DFT results

SiOₓ glass (x = 1.75, simulated as Si<sub>40</sub>O<sub>70</sub>), reaction Si-Si + HBr → Si-Br + H-Si of one molecule with one Si-Si bond, at one 2.35 Å bond picked as typical, with the attacked Si bonded to 3 O and 1 Si, and the leaving Si to 3 O and 1 Si at angles of 106°, 109° and 117° to the bond, in the product
functional: r2SCAN+rVV10
remark: the glass is a bond-switching model; other bonds change too
Bader charge on the attacked Si atom: 3.08 e
Bader charge on the leaving Si atom: 3.17 e
QTAIM charge of the molecule's Br atom: -0.65 e
atoms-in-molecules (AIM) net charge of the transferred hydrogen: -0.75 e